DFT results

MnNi4H3 (Cm) by r2SCAN -> largest atomic magnetic moment 3.39 Bohr magnetons, magnetization 0.00 T, absolute spin polarisation at the Fermi level 0.0 %, energetic preference for ferromagnetism over the lowest-lying alternative ordering -6 meV per magnetic atom
hexagonal BaZnCrO$_4$ (P6$_3$, hexagonal) by PBE -> largest atomic magnetic moment 1.42 Bohr magnetons, magnetization 0.20 T, energetic preference for ferromagnetism over the lowest-lying alternative ordering 2 meV per magnetic atom
rhombohedral Ce$_2$Mn$_2$Fe$_{15}$ (R$\bar{3}$m, rhombohedral) by r2SCAN -> largest atomic magnetic moment 3.53 Bohr magnetons, magnetization 1.86 T, absolute spin polarisation at the Fermi level 59 %
monoclinic Rb$_3$Co$_4$O$_8$ (C2, monoclinic) by r2SCAN+U -> largest atomic magnetic moment 2.86 Bohr magnetons, magnetization 0.04 T, energetic preference for ferromagnetism over the lowest-lying alternative ordering -371 meV per magnetic atom
cubic TiMn$_2$ (Fd$\bar{3}$m, cubic) by PBE -> largest atomic magnetic moment 0.68 Bohr magnetons, magnetization 0.36 T, absolute spin polarisation at the Fermi level 25 %, energetic preference for ferromagnetism over the lowest-lying alternative ordering 13 meV per magnetic atom
Zr2RuIrSn2 (P-4m2) by r2SCAN -> largest atomic magnetic moment 0.20 Bohr magnetons, magnetization 0.12 T, absolute spin polarisation at the Fermi level 6 %, energetic preference for ferromagnetism over the lowest-lying alternative ordering 3 meV per magnetic atom
KLaCo2O6 (C2/c) by r2SCAN -> largest atomic magnetic moment 2.76 Bohr magnetons, magnetization 0.00 T, energetic preference for ferromagnetism over the lowest-lying alternative ordering -367 meV per magnetic atom
tetragonal TiAg (P4/mmm, tetragonal) by r2SCAN -> largest atomic magnetic moment 0.90 Bohr magnetons, magnetization 0.00 T, absolute spin polarisation at the Fermi level 0.0 %, energetic preference for ferromagnetism over the lowest-lying alternative ordering -12 meV per magnetic atom